crystal; symmetry; system; theory; remark; result
LiRhS2; No. 164; (10-10) surface plane, film 6.2 angstroms in thickness; PBEsol+DMFT; -; "maximum PM-phase persistent d-shell moment 0.045 μB; largest unscreened (instantaneous) d-shell local moment 1.191 μB"
Ba3LaO4; C2/m; (010) surface, 5.7 Å film; DFT (r2SCAN); -; specific surface energy 0.9 J/m^2
FePt2Ni6; No. 12; (100) surface plane, film 7.7 angstroms in thickness; DFT-LDA; -; theoretical band-gap energy 0.0 eV
SmMoO4Cl; No. 12; -; mTASK; -; maximum local spin moment 4.904 μB
Pd9Sn2Bi; P4/mmm; neutral Sn vacancy, 24-atom cell; DFT (r2SCAN); -; mean density of states in a window of roughly ±0.4 eV centred on EF 0.565 states/eV per atom
Sn7Ge4Si3; No. 8; point defect Al(Ge) (next to 3 Ge and 1 Sn), substituted fraction x = 1/12; r2SCAN+D3(BJ)-ATM; -; ΔE_sub -0.1 eV
TiSn3S7Se; No. 160; neutral point defect Va(S) (site 3 of 3), 24-atom supercell; DFT (PBEsol); -; theoretical E_LUMO − E_HOMO 0.016 eV
RhPd8; No. 139; neutral point defect Rh(Pd) (next to 10 Pd and 2 Rh), 27-atom supercell; DFT (r2SCAN); -; mean density of states in a window of roughly ±0.4 eV centred on EF 1.741 states/eV per atom
Ca5Sb3; No. 193; point defect In(Sb), substituted fraction x = 1/12; r2SCAN+SOC; doubtful: it includes the strain energy of another functional's geometry; ΔE_sub 1.8 eV
L12 TmPt3; -; (111) surface plane, film 4.7 angstroms in thickness; DFT (r2SCAN); -; specific surface energy 1.5 J/m^2
ordered Sr0.5Ca2.5Mg2; No. 123; -; hybrid DFT (HSE06); -; theoretical band-gap energy 0.0 eV
TiCuAl2; No. 8; point defect Hf(Ti), substituted fraction x = 1/9; DFT (PBEsol); -; mean density of states in a window of roughly ±0.4 eV centred on EF 0.625 states/eV per atom